Simulation summary

crystal; case; method; remark; share of the assigned vibration in the band [%]
α-cristobalite SiO2(101) with 4.9 single silanols per nm²; band of the bend of OH bonded to Hf and Si (one mode per cell) at the reacting site after the step O-HfCl3* + O → O-HfOCl2* + Cl (earlier: HfCl4 binds at O-H and loses Cl as HCl), 1.6 nm² cell; r²SCAN+rVV10; the product may have lower forms; 78